We ran B3LYP-D4/C-PCM with no outer waters on [TiF2(OH)(H2O)3](aq) (octahedrally coordinated, doublet spin state) and found that its bond length from Ti to F is 1.887 Å, its bond length from Ti to hydroxide is 1.947 Å, its shortest bond length from Ti to water is 2.147 Å and its longest bond length from Ti to water is 2.334 Å.